DFT results

WC gives a Cl substitutional on F in lanthanum sulfofluoride (P-6m2, No. 187) (1 in 18) (remark: doubtful: it includes the strain energy of another functional's geometry) a substitution energy of 3.91 eV.
SevenNet-l3i5 (machine-learned potential) gives a C substitutional on N (5-fold site) in Nb<sub>4</sub>N<sub>5</sub> (I4/m, No. 87) (1 in 20) a substitution energy of 1.57 eV.
PET-OMat-S (machine-learned potential) predicts that a Na substitutional on Sr in TaSr<sub>6</sub>O<sub>8</sub> (Fm-3m, No. 225) (1 in 12) has a substitution energy of -0.68 eV.
PBEsol gives Ge substituting for N (4-fold site) in LaTaN2O (Fmm2) (1 in 12) a substitution energy of 5.43 eV.